Simulation summary

Task: estimate the DFT-r2SCAN result for hexagonal RuZn in P-6m2.
Answer: spin polarisation of the current, negative for the minority spin 12 %, lowest plasma frequency of any direction 6.67 eV, highest plasma frequency of any direction 6.72 eV, resistivity times mean free path 8.1 10⁻¹⁶ Ω m², resistivity times mean free path, along the best axis 7.5 10⁻¹⁶ Ω m² and resistivity times mean free path, along the worst axis 9.6 10⁻¹⁶ Ω m²